Computed values

Within PET-MAD-S 1.6 (machine-learned potential), neutral N<sub>i</sub> in ordered CaMg<sub>1.5</sub>Zn<sub>0.5</sub> [P6<sub>3</sub>/mmc, No. 194] (pure-element reservoirs, 36-atom supercell) is found to have a formation energy of -1.37 eV. the strontium cobalt zinc phosphide SrCoZnP [P4/nmm, No. 129] was studied in HSE06, where its theoretical band gap equals 0.00 eV.